Calculated properties

compound; space group; system; method; remark; result
SrNiH3; Pm-3m; -; r2SCAN; -; "smallest principal value of ħω_p 4.90 eV; ratio of the second-largest to the largest principal plasma energy 1; solar absorption efficiency of a flat surface 44 %; visible light transmittance of a film 200 nm thick 6 %; −ε1/ε2 at 555 nm 0.00; reflectance R at λ = 555 nm 14 %"
CaYTe2; P4/mmm; -; r2SCAN; -; "width of the transparency window above the lowest plasmon 0.00 eV; bandwidth of hyperbolic dispersion 0.00 eV; chroma C* 24; CIE 1976 lightness (L*) 38; red–green coordinate a* -3; b* color value (+ yellow, − blue) -23"
CoAl5(BO3)6; P21/c; -; r2SCAN; -; compression modulus 229 GPa
HgIn2Te4; P-42m; temperature: 600, bands: hse06, carriers: holes, doping: 19; strained cells' levels (r²SCAN, without spin-orbit coupling); -; DP constant for holes 1.5 eV
LiGaO2; Cm; -; r²SCAN, without spin-orbit coupling, at 300 K; -; "electron DOS mass 0.61 m_0; DOS effective mass md* for holes 2.29 m_0"
BiSnTe3; R-3; -; r²SCAN+rVV10; -; net magnetic moment μ 0.00 μ_B/atom
Sc5Se4S2; C2/m; -; r2SCAN; -; "ρ_calc 4.37 g/cm^3; energy above the convex hull of competing phases 2 meV atom⁻¹; atomization energy per atom 5.32 eV/atom; N(EF) 0.43 per eV per atom"
MoB4; R-3m; -; r²SCAN+rVV10; -; atomic volume 8.2 Å^3/atom
NaBi3S5; P-1; -; HSEsol; without LO-TO splitting; highest Γ-point phonon frequency 277 1/cm
Lu2SeS2; Immm; -; r²SCAN+rVV10; -; atomic volume 25.2 Å^3/atom
Cu2MgTiS4; I-4; -; r2SCAN; -; "ρ_calc 3.47 g/cm^3; atomization energy per atom 4.31 eV/atom"
WRu2Zn; Fm-3m; -; HSE06; -; "ρ_calc 13.46 g/cm^3; energy above the convex hull of competing phases -143 meV atom⁻¹"